Calculated properties

optB88-vdW gives the nickel hafnium germanide Ni2HfGe2 in I4/mmm a D(E) averaged from about 0.2 eV below to about 0.2 eV above E_F of 0.588 states/eV per atom. DFT-HSE06 gives ordered Hf0.5Zr1.5Pd in P4mm (at 4 GPa) a D(E) averaged from about 0.2 eV below to about 0.2 eV above E_F of 0.494 states/eV per atom. HSE06+BSE gives the sodium lutetium ruthenium hydride NaLuRuH6 in F-43m (+6.75% shear strain between [110] and [001]) (remark: doubtful) an electron–hole binding energy of the lowest direct excitonic state of 0.521 eV and a BSE refractive index at 589 nm of 2.476. MS2 predicts that aluminum monotelluride in Fm-3m has a D(E) averaged from about 0.4 eV below to about 0.4 eV above E_F of 0.368 states/eV per atom. DFT-PBEsol gives La4Te2Se2H3F in Cm an ε_s of 15. DFT-HSE06 gives the lanthanum tin oxide La3SnO in Pm-3m (-0.8% biaxial strain in the (001) plane) a calculated band gap of 0.0 eV. HSEsol predicts that BaCa4Cd intermetallic in P4/mmm (-1.5% biaxial strain in the (001) plane) (remark: without LO-TO splitting) has a highest optical phonon frequency at Γ of 162 cm^-1. DFT-r2SCAN predicts that B5PAsSb3 in R3m (-1.5% biaxial strain in the (10-10) plane) (remark: without LO-TO splitting) has a highest optical phonon frequency at Γ of 780 cm^-1. vdW-DF2 gives the molybdenum gallium carbide Mo2GaC in R3m a formation energy per atom of 0.0 eV per atom. Stillinger-Weber (force field) gives Zn5S2Se2Te in Imm2 a lowest ω_opt(Γ) (< 0 if imaginary) of 62.33 cm^-1. PET-OMat-S+D3(BJ) (machine-learned potential) predicts that Cs2SnCl5Br in I4mm has a bulk modulus B of 11 GPa. DFT-HSE06 predicts that CuZnAs in P63mc (+0.8% biaxial strain in the (11-20) plane) has a lowest ω_opt(Γ) (< 0 if imaginary) of 39.06 cm^-1. rVV10 predicts that ZrHfS3Te in P3m1 (+0.5% biaxial strain in the (0001) plane) has a lowest ω_opt(Γ) (< 0 if imaginary) of 18.21 cm^-1. optB88-vdW gives InGa2BP4 in R3m a calculated band gap of 0.3 eV. DFT-PBEsol gives KNa2P in Pmmn (-0.75% biaxial strain in the (001) plane) a lowest ω_opt(Γ) (< 0 if imaginary) of 48.02 cm^-1. DFT-PBEsol predicts that Zn6SeSTe4 in I222 (-2.4% biaxial strain in the (010) plane, other dimensions held) (remark: without LO-TO splitting) has a highest optical phonon frequency at Γ of 303 cm^-1. GW (G0W0@PBEsol) gives Li3NbO4 in I4/mmm (at 1.5 GPa) a calculated band gap of 2.8 eV. WC gives GeSi2 in P3m1 (-1.2% uniaxial strain along [0001]) a V/N of 21 A^3/atom. GW (G0W0@r2SCAN) gives InScGaB2N5 in Cm a calculated direct band gap of 2.676 eV. PET-OMAD-S (machine-learned potential) gives Ti4GeC2Sb in P-6m2 a bulk modulus B of 148 GPa. OFR2 gives GaSnSb in P-3m1 (-1.5% uniaxial strain along [1-100]) a D(E) averaged from about 0.2 eV below to about 0.2 eV above E_F of 0.026 states/eV per atom, an E_strain of 1.446 meV/atom and a uniaxial stress σ (positive in tension) of -1.014 GPa. DFT-r2SCAN predicts that CdPb2HgSTe3 in Pm has a V/N of 37 A^3/atom. DFT-r2SCAN predicts that VMo4 in R-3m has an a-axis lattice constant of 4.405 Å, a cell parameter along the c axis of 13.50 Å, a mass per unit volume of 9.544 g/cm^3 and an average nearest-neighbor distance ⟨d_NN⟩ of 2.684 Å. DFT-PBEsol predicts that PbB2SnO6 in R-3 (+1% uniaxial strain along [0001]) has a V/N of 12 A^3/atom.